{"compound": "ScRhF6", "space_group": "R-3", "method": "r²SCAN", "G [GPa]": 29.7, "Young's modulus of elasticity [GPa]": 65.0, "Poisson coefficient": 0.09, "ρ [g/cm^3]": 4.11, "bulk modulus [GPa]": 21.9, "universal anisotropy factor A_U": 4.4}
{"compound": "cubic ErPt2 intermetallic", "space_group": "Fd-3m", "method": "r²SCAN", "G [GPa]": 81.7, "Young's modulus of elasticity [GPa]": 214, "Poisson coefficient": 0.31, "ρ [g/cm^3]": 16.9, "bulk modulus [GPa]": 185, "universal anisotropy factor A_U": 0.32}
{"compound": "orthorhombic Ga2MoO4(SeO3)2", "space_group": "Pnma", "method": "r²SCAN", "G [GPa]": 29.3, "Young's modulus of elasticity [GPa]": 72.4, "Poisson coefficient": 0.23, "ρ [g/cm^3]": 4.60, "bulk modulus [GPa]": 42.9, "universal anisotropy factor A_U": 1.1}
{"compound": "CoTe", "space_group": "P4/nmm", "experimental value": "CoTe (hexagonal, P63/mmc): density = 8.8 g/cm³ (298 K)", "method": "r²SCAN+rVV10", "G [GPa]": 23.6, "Young's modulus of elasticity [GPa]": 56.5, "Poisson coefficient": 0.20, "ρ [g/cm^3]": 7.04, "bulk modulus [GPa]": 30.2, "universal anisotropy factor A_U": 0.55}